Ag3P11 [Cm], O on P's site, site 2a at 0.81 0 0.04
functional: r2SCAN with HSE06 band edges
transition level above valence band (+1/-1): 0.76 eV
transition level below conduction band (+1/-1): 0.69 eV

NiPt (0001) [R-3m], terminated by Ni over Pt
functional: r2SCAN meta-GGA
work function: 4.55 eV

4H-SiC, complex of titanium replacing silicon and a missing silicon atom (Ti(Si)–v(Si))
functional: HSE06 hybrid DFT
remark: Ti_Si–v_Si(-4) may not be converged; Ti_Si–v_Si can rearrange into a lower defect; v_Si(-4) may not be converged; v_Si can rearrange into a lower defect
binding energy (positive if they attract) (Fermi level at the conduction band's bottom): 0.50 eV

zircon-type ZrSiO4, migration of the vanadium interstitial, q = +2, unpaired electrons: 3
functional: r2SCAN meta-GGA
migration barrier (along [0 0 1]): 1.05 eV
upper bound on the migration barrier (in all three dimensions): 3.02 eV